compound  symmetry  functional  energy above the convex hull [meV atom⁻¹]  cohesive energy [eV/atom]  theoretical density [g cm⁻³]
ZrAl₂B₂₈  P1  DFT (r2SCAN)  3  6.13  3.05